β-Si3N4 [No. 176], Au_Si defect, total magnetization (μB): 1 for q = -2, 0 for q = -3
functional: DFT-HSE06
remark: such barriers missed their lab check, and real ones can be far lower
classical capture barrier from the configuration-coordinate curves (electron capture at charge -2): 1.78 eV
Marcus capture barrier (electron capture at charge -2): 0.57 eV
Marcus capture barrier (hole capture at charge -3): 1.62 eV

clean surface of InGaZnO4 in the amorphous phase, surface In atom (bonded to 4 O, and to Cl of the adsorbate; 1.1 Å below the adsorbate-free surface's top heavy atom) beside intact adsorbed ZnCl2, adsorbed at a surface density of 0.86 × 10¹⁴ per cm²
functional: r2SCAN ΔSCF on r2SCAN+rVV10 geometries
remark: its lab check passed, but had no case like this; one small patch, and a learned potential made the glass; its calibration, in a metal, may not carry over
core-level In 3d5/2 binding energy (from the vacuum level of the adsorbate-free surface, calibrated to one measured line): 450.53 eV

5-layer stack of MoS2 in AbA BcB CaC AbA BaB stacking, site letters run upward through the stack, cations lowercase and anions uppercase
functional: r2SCAN+rVV10
lattice constant (fixed at the lone layer's): 3.171 Å

cubic CaF2, Y_Ca defect, minimum-energy configuration at every charge state
functional: DFT-r2SCAN
remark: not checked against measurements
relaxation volume (charge +1, Fermi level at the valence band top): 0.2 Å³
relaxation volume (charge +1, Fermi level at the conduction band bottom): 10.9 Å³
slope of the formation energy with tensile biaxial strain in the (001) plane (charge +1, Fermi level at the valence band top): -1 meV/%
slope of the formation energy with tensile strain under uniaxial stress along [110] (charge +1, Fermi level at the valence band top): 0 meV/%

ScF3(100), fivefold site, reaction Sc* + 3 F* + HCOOH(g) → Sc vacancy + ScF2(HCOO)(g) + HF(g) at a top Sc atom (originally bonded to 5 F), lateral cell area of 1.62 nm²
functional: RPBE//r2SCAN+rVV10
remark: r2SCAN+rVV10 missed its lab check on which materials etch; the vacancy's form may be peculiar to r2SCAN+rVV10
overall reaction energy per atom removed: 4.44 eV

bare β-Ga2O3(010), reaction Ga* + TaCl5(g) → [1 Ta in Ga's place, with 2 Cl adsorbed]* + GaCl3(g) at a top Ga atom (originally bonded to 3 O), 1.37 nm² cell
functional: HSE06-D3(BJ)//r2SCAN+rVV10
remark: not checked against measurements; the surface is metastable, as it has a lower form
reaction energy of the conversion: -4.69 eV

lone Mo adatom on the Ti-alloyed W(110) surface, with Ti in 25% of top-layer sites
functional: r2SCAN+rVV10
remark: this method missed its lab check on metal adatoms; the added element's arrangement is assumed
adsorption energy from the free atom (negative if bound): -5.251 eV

P21/c monoclinic phase of HfO2 with C dopants occupying 3.12% of cation sites, fully relaxed, single Hf31CO64 SQS
functional: DFT-r2SCAN
remark: not checked against measurements
shortest edge of the pseudocubic cell: 5.131 Å
middle edge of the pseudocubic cell: 5.165 Å
longest edge of the pseudocubic cell: 5.304 Å

amorphous 5:1:6 indium-gallium-zinc oxide, In atom (neighbours O at 2.05, 2.05 and 2.13 Å; nearest metal Zn at 3.32 Å; 1.98 Å from the defect) with the most spin in its sphere at an O vacancy (charge +1; the missing O was bonded to 2 In and 2 Zn; nearest metals In at 2.0 Å, Zn at 2.1 Å, In at 2.2 Å, Zn at 2.6 Å and Ga at 3.6 Å)
functional: HSE06 on r2SCAN geometries
remark: a learned potential made the glass; this form is never the stable one in HSE06
net s spin on the atom (in its PAW sphere): 0.149 electrons
net p spin on the atom (in its PAW sphere): 0.107 electrons
net d spin on the atom (in its PAW sphere): 0.001 electrons

I4/mmm Pt2Si(112) roughened by a half-monolayer strip of its own atoms between two straight steps, step-step distance approx. 11.2 Å, in-plane cell area 91 Å²
functional: r2SCAN + Boltzmann transport
remark: this method missed its lab check on pure metals
diffuseness 1 - p of electron scattering (share of drift momentum lost, 0 if specular): 0.905
added resistivity times thickness per surface of a thick film (averaged over current directions): 27.14 μΩ cm nm
added resistivity times thickness per surface of a thick film (current along [11-1], parallel to the steps): 19.87 μΩ cm nm
added resistivity times thickness per surface of a thick film (current along [1-10], across the steps): 34.36 μΩ cm nm

δ-Ni2Al3 [No. 164], r2SCAN-relaxed structure
functional: HSE06 + Boltzmann transport with a constant mean free path
remark: the same calculation in r2SCAN missed its lab check
ordinary weak-field Hall coefficient at 295 K (negative if electron-like) (field along a): 1.81 ×10⁻¹⁰ m³/C
ordinary weak-field Hall coefficient at 295 K (negative if electron-like) (field along c): 3.17 ×10⁻¹⁰ m³/C
ordinary weak-field Hall coefficient at 295 K (negative if electron-like) (averaged over directions): 2.26 ×10⁻¹⁰ m³/C

clean Si0.5Ge0.5(100)-p(2×2) with buckled dimers, surface Ge atom (bonded to 3 Si, and to Si of the adsorbate; 0.5 Å below the adsorbate-free surface's top heavy atom) beside reacted SiHCl3 (split into Cl2HSi (on Ge) and Cl (on Si)), adsorbed at a surface density of 0.82 × 10¹⁴ per cm²
functional: r2SCAN ΔSCF on r2SCAN+rVV10 geometries
remark: its lab check passed, but had no case like this; one random arrangement of the alloy; a 3p hole stands in for the 3d one; other products may be lower
core-level Ge 3d5/2 binding energy (from the vacuum level of the adsorbate-free surface, calibrated to one measured line): 34.11 eV
core-level Ge 3d5/2 binding-energy shift (relative to the substrate's own line): 0.19 eV
initial-state part of the Ge 3d5/2 shift (relative to the substrate's own line): 0.08 eV
final-state (screening) part of the Ge 3d5/2 shift (relative to the substrate's own line): 0.11 eV

gas-phase reaction InMe2F → InMeF + Me
functional: a collision-limit estimate on ωB97M(2)//PBE0-D3(BJ)
remark: not checked against measurements
log10 of an upper bound on the high-pressure rate constant in s⁻¹ (200 °C): -11.2
log10 of an upper bound on the high-pressure rate constant in s⁻¹ (300 °C): -6.0
log10 of an upper bound on the high-pressure rate constant in s⁻¹ (400 °C): -2.4

clean (110) facet of Mo, reaction [C4H9S]* + MoO2(acac)2 → acac* + [C4H9S]MoO2(acac) (MoO2(acac)2 = bis(acetylacetonato)dioxomolybdenum) at a full inhibitor layer of butanethiol (bound by BuSH → C4H9S* + ½ H2; 5.9 per nm²), 1.54 nm² slab cell, gas phase at 10 Pa
functional: transition-state theory on r2SCAN+rVV10
remark: not checked against measurements; a structure isn't fully relaxed; from a constrained structure, not a true saddle; its electronic state is in doubt; with estimated vibrations
log10 of the prefactor of the reaction from the adsorbed state in s⁻¹ (250 °C): 9.4
log10 of the rate constant of the reaction from the adsorbed state in s⁻¹ (250 °C): -52.1

FeI(CO)3 → FeI(CO)2 + CO (gas phase)
functional: PBE0-D3(BJ)//ωB97X-D3(BJ)
remark: not checked against measurements; a ground state's spin is unsure
bond dissociation energy at 0 K: 0.91 eV

aqueous cleavage of the Si-O bond of C6H18O3Si3 (SMILES C[Si]1(C)O[Si](C)(C)[O:2][Si:1](C)(C)O1, between its mapped atoms) by acid hydrolysis with H3O⁺, 3 extra explicit H2O, [etchant] = 1 M, associative pathway
functional: ωB97M-V/SMD//B3LYP-D4
remark: this method missed its lab check; probably too high, as the hydronium must stay beside the bond
Gibbs energy barrier at 25 °C (largest rise from the reactants or any minimum reached first): 90.7 kJ/mol
log10 of the Eyring rate per bond in s⁻¹ (25 °C, 1 mol/L of etchant): -3.1
log10 of the second-order Eyring rate constant per bond in L mol⁻¹ s⁻¹ (25 °C, dilute limit): -3.1